First-principles data

| compound | functional | remark | reaction energy E_rxn, non-interacting separate adsorbates [eV] |
|---|---|---|---|
| the reaction cyclo[CCHCHCHCHCH]* → CHCHCHCHCCH* on Mo(111) | r2SCAN+rVV10//rev-vdW-DF2 | not checked against measurements | -0.50 |